HfTaNb4N6 in Amm2, neutral Nb vacancy (site 2 of 4), 24-atom cell
functional: r²SCAN
D(E) averaged from about 0.4 eV below to about 0.4 eV above EF: 0.266 states/eV per atom